DFT results

1. Ta2O5 (tantalum oxide) in Cmcm, #63, H_i⁰, in the oxygen-rich limit, using a cell of 42 atoms: LDA (remark: doubtful: it includes the strain energy of another functional's geometry) formation energy -0.26 eV
2. ordered Cd0.5Zn0.5Te in R3m, #160, Te_Cd⁰ (site 4 of 4), 48-atom supercell, referenced to the pure elements: PBEsol formation energy 2.21 eV
3. ZrSn4S2Se8 in P3m1, #156, V_Sn⁰ (site 3 of 4), 45-atom supercell, referenced to the pure elements: LDA (remark: doubtful: it includes the strain energy of another functional's geometry) formation energy 4.48 eV
4. LaAg5 intermetallic in F-43m, #216, B_i⁰, in the lanthanum-rich limit, using a cell of 24 atoms: LDA (remark: doubtful: it includes the strain energy of another functional's geometry) formation energy 1.62 eV
5. VHf2TaC4 (vanadium hafnium tantalum carbide) in R-3m, #166, Vac_V⁰, 32-atom supercell, referenced to the pure elements: r²SCAN formation energy 6.57 eV
6. Ag2Cu3Al2 intermetallic in R3m, #160, V_Ag⁰ (next to 9 Ag and 3 Cu), 28-atom supercell, referenced to the pure elements: PET-OMAD-S (machine-learned potential) formation energy 0.94 eV
7. Y2Ru3CoSi4 in P-4m2, neutral Y interstitial, 30-atom cell, from the pure elements: PBEsol formation energy 5.50 eV
8. MgAgSn intermetallic in I4/mmm, #139, V_Mg⁰, 30-atom supercell, referenced to the pure elements: PBEsol (remark: doubtful) formation energy 1.04 eV
9. In3GaN2As2 in Cm, neutral In vacancy (next to 1 N), 48-atom cell, from the pure elements: r²SCAN formation energy 2.69 eV
10. InGa3Al2N6 in C222, neutral In-on-Ga antisite (site 2 of 2), 24-atom cell, from the pure elements: r2SCAN+D3(BJ)-ATM formation energy 1.52 eV
11. tetragonal GeS2 in I-42d, neutral Xe interstitial, 30-atom cell, Ge-rich: vdW-DF-cx (remark: doubtful: it includes the strain energy of another functional's geometry) formation energy 3.06 eV
12. Co2PtNi in P4/mmm, neutral N interstitial, 32-atom cell, from the pure elements: PBEsol formation energy 0.33 eV
13. Ti4Si2CN in P-3m1, #164, V_N⁰, 32-atom supercell, referenced to the pure elements: r2SCAN+D3(BJ) (remark: doubtful) formation energy 4.65 eV
14. Cr5S8 (chromium sulfide) in C2/m, #12, N_i⁰, in the chromium-rich limit, using a cell of 26 atoms: PBEsol (remark: not the ground state) formation energy 1.96 eV
15. ordered K0.5Na0.5MgP in P4mm, #99, Mg_i⁰, 24-atom supercell, referenced to the pure elements: revTPSS (remark: doubtful: it includes the strain energy of another functional's geometry) formation energy 2.72 eV
16. Y4PdGa12 in Im-3m, neutral N interstitial, 34-atom cell, from the pure elements: r²SCAN (remark: doubtful) formation energy 0.64 eV
17. CeFeSi in P4/nmm, neutral Ce-on-Fe antisite defect, 24-atom cell, from the pure elements: PBEsol formation energy 3.37 eV
18. Sc2MoCr in P4mm, neutral Cr vacancy, 32-atom cell, from the pure elements: PBEsol formation energy 1.63 eV
19. Ti5Ru6Al in Immm, neutral Ti vacancy (site 1 of 3), 24-atom cell, from the pure elements: HSE06 (remark: doubtful: it includes the strain energy of another functional's geometry) formation energy 6.21 eV
20. Ba3Ti2PbO9 in P-3m1, neutral Ba interstitial, 30-atom cell, from the pure elements: r²SCAN formation energy 4.71 eV
21. Sr2AgAuO4 (strontium silver gold oxide) in C2/m, #12, O_i⁰, 24-atom supercell, referenced to the pure elements: r2SCAN+D3(BJ) (remark: doubtful: it includes the strain energy of another functional's geometry) formation energy 0.79 eV
22. Ta4CoAl intermetallic in P4/mcc, #124, V_Ta⁰, 24-atom supercell, referenced to the pure elements: PBEsol formation energy 3.58 eV
23. ordered Sc0.5In0.25Ga0.25N in Pmmm, #47, Li_i⁰, 32-atom supercell, referenced to the pure elements: MACE-MPA-0 (machine-learned potential) formation energy 1.28 eV
24. Au3Zn13 in Amm2, neutral Zn vacancy (site 1 of 7), 32-atom cell, Zn-rich: PET-MAD-S 1.6 (machine-learned potential) formation energy 0.33 eV